DFT results

crystal & case & theory & remark & E$_{TS}$ − E$_{IS}$, with the reactants adsorbed separately as the initial state [eV] \\
\hline
reaction Ru(Me-amd)2* + O* → Ru(CH3NC(CH3)NCH2)(Me-amd)* + OH* on Ru(0001) & Me-amd: N,N'-dimethylacetamidinate & optB88-vdW//rev-vdW-DF2 & the same calculation in rev-vdW-DF2 missed its lab check & 1.55 \\
reaction CCHCHCHCCC* + O* → CCCHCHCCC* + OH* on the Mo(110) surface & - & optB88-vdW//rev-vdW-DF2 & the same calculation in rev-vdW-DF2 missed its lab check; the barrier may be far too high, as the path may not begin at the reactant's lowest pose & 1.93 \\
reaction CH$_{2}$CCH$_{2}$* + O* → CH$_{2}$CCH* + OH* on the Ir(211) surface & - & optB88-vdW//rev-vdW-DF2 & the same calculation in rev-vdW-DF2 missed its lab check & 1.80 \\